DFT results

Calculations on bulk Ge (Fd-3m) containing Cd_Ge defects at a site fraction of 0.781% (3.4×10²⁰ cm⁻³) (periodic neutral impurities, r2SCAN lattice of the undoped host, spin-orbit coupling neglected, conduction band minimum taken at the L point) with DFT-r2SCAN (remark: not checked against measurements) yield an energy of the conduction valley at Γ relative to the band edge (undoped host) of -0.062 eV, a change on doping in the energy of the conduction valley at Γ relative to the band edge of 0.001 eV, an energy of the conduction valley at 0.81 of the way from Γ to X relative to the band edge (undoped host) of 0.346 eV and a change on doping in the energy of the conduction valley at 0.81 of the way from Γ to X relative to the band edge of 0.000 eV.